Simulation summary

Calculations on Bi2Sb2SeTe5 (Cm) (shear strain of +4.5% between the [100] and [010] directions) with r2SCAN+D3(BJ) yield an average distance from each atom to its closest neighbor of 3.001 angstrom, a shortest Te–neighbor distance in the first coordination shell of 2.964 angstrom and a longest Te bond length in the first coordination shell of 3.246 angstrom.

Calculations on TiRuSi (Pnma) (ε_[010] = +1%, uniaxial) with HSE yield an energy relative to the unstrained structure of 0.901 meV/atom and a uniaxial stress σ (positive in tension) of 2.074 GPa.

Calculations on KC2N2I (C2/m) (+2% uniaxial strain along [010], other dimensions held) with DD-RSH-CAM yield a calculated bandgap of 7.97 eV.

Calculations on AuCu2S2 (I4/mmm) with r2SCAN+D3(BJ) yield a density of 7.739 g cm⁻³, an average distance from each atom to its closest neighbor of 2.338 angstrom, a unit cell dimension a of 3.322 angstrom, a c lattice constant of 15.10 angstrom and a ⟨d⟩ from the Cu site to its 4 NNs of 2.351 angstrom.

With GGA-PBEsol, we obtain for NaBBr4 (Cmcm) a volume per atom of 30.3 Å³/atom.

With r²SCAN, we obtain for Cr6GaP (Pm-3) a volume per atom of 11.3 Å³/atom.

Calculations on InBN2 (P3m1) (in the unit cell of GaBN2) with GW (G0W0 from HSE06) yield a calculated minimum direct band gap of 3.108 eV.

With GGA-PBEsol, we obtain for V2Mn4GeSi (P4/mmm) (P4/mmm-ordered, unlike-pair fraction 100%) an electronic DOS in a window of about ±0.4 eV centered on the Fermi energy of 0.733 states/eV per atom, a degree of spin polarisation around EF of -39.44 % and a maximum site-projected spin moment of 0.599 μB.

Calculations on YTaGe (I4/mmm) with HSE yield an electronic DOS in a window of about ±0.2 eV centered on the Fermi energy of 0.657 states/eV per atom.

Calculations on Rb2PbTe2 (Ibam) (+1.5% biaxial (001) strain at constant perpendicular cell length) with HSE yield an average distance from each atom to its closest neighbor of 3.389 angstrom, a shortest Te–neighbor distance in the first coordination shell of 3.161 angstrom and a longest Te bond length in the first coordination shell of 3.161 angstrom.

Calculations on ScTa2Ga4 (I4/mmm) with PET-MAD-S 1.6 (machine-learned potential) yield a volume per atom of 17.1 Å³/atom.

With PBEsol+DMFT, we obtain for CuAl4MnSe8 (R3m) a largest screened d-shell local moment in the paramagnetic phase of 4.057 μB and a maximum instantaneous local moment of a d shell of 4.161 μB.